Computed values

According to r2SCAN, Al2SiO (I-42d) has an interband contribution to ε2 at 3 eV of 14 and an interband contribution to ε2 at 5 eV of 9.1.
At the r2SCAN level, Sr4AlSi3 (Pmm2) shows an interband contribution to ε2 at 3 eV of 11 and an interband contribution to ε2 at 5 eV of 6.4.
According to r2SCAN, SrPtGaGe2 (I-4m2) has an interband contribution to ε2 at 3 eV of 13 and an interband contribution to ε2 at 5 eV of 8.9.
At the r2SCAN level, Sc2Ni2Be (C2/c) shows an interband contribution to ε2 at 0.5 eV of 80, an interband contribution to ε2 at 0.75 eV of 55, an interband contribution to ε2 at 1 eV of 42, an interband contribution to ε2 at 1.25 eV of 33, an interband contribution to ε2 at 1.5 eV of 24 and an interband contribution to ε2 at 2 eV of 16.
At the r2SCAN+rVV10 level, IrTe2 (C2) shows an interband contribution to ε2 at 3 eV of 17 and an interband contribution to ε2 at 5 eV of 9.1.
At the r2SCAN level, Pd4Zn2GaSn (P4/mmm) shows an interband contribution to ε2 at 3 eV of 8.9 and an interband contribution to ε2 at 5 eV of 8.1.
At the r2SCAN level, FePdSi (P4/nmm) shows an interband contribution to ε2 at 3 eV of 14 and an interband contribution to ε2 at 5 eV of 9.3.
According to r2SCAN, YAu2Ga3 (C2/m) has an interband contribution to ε2 at 3 eV of 15 and an interband contribution to ε2 at 5 eV of 5.7.
According to r2SCAN, AuTi4N3 (P6_3/mmc) has an interband contribution to ε2 at 3 eV of 8.2 and an interband contribution to ε2 at 5 eV of 7.9.
According to r2SCAN, YAg3 (Pm-3n) has an interband contribution to ε2 at 0.5 eV of 0.11, an interband contribution to ε2 at 0.75 eV of 2.6, an interband contribution to ε2 at 1 eV of 23, an interband contribution to ε2 at 1.25 eV of 41, an interband contribution to ε2 at 1.5 eV of 45 and an interband contribution to ε2 at 2 eV of 30.
At the r2SCAN level, La7In3 (Immm) shows an interband contribution to ε2 at 3 eV of 11 and an interband contribution to ε2 at 5 eV of 5.5.
At the r2SCAN level, MgAu5As (P4/mmm) shows an interband contribution to ε2 at 3 eV of 8.1 and an interband contribution to ε2 at 5 eV of 4.8.